Simulation summary

We ran ωB97M-V//r²SCAN+rVV10 on the reaction O-Fe(C5H5)* + H2 → O-FeH* + CpH (co-reactant's ligand exchange; following O-H* + FeCp2 → O-Fe(C5H5)* + CpH; the grafted Fe is bonded to one O and one OH of the surface) on hydroxylated α-cristobalite SiO2(101) with 4.9 single silanols per nm² (1.63 nm² cell) (remark: r2SCAN+rVV10 missed its lab check on barriers) and found that its Ea (relative to the adsorbed state) is 1.41 eV, its saddle-point energy relative to the separated reactants is 1.36 eV, its reverse reaction barrier relative to the adsorbed product state is 0.86 eV and its maximum uphill energy along the full pathway through desorption, from any state to any later one is 1.41 eV.